Calculated properties

Calculations on Ag3In3Al (No. 148) with DFT (r2SCAN) yield a bulk modulus of 64 GPa. With r²SCAN+rVV10, we obtain for Ni3Bi2S2 (No. 199) a bulk modulus of 81 GPa.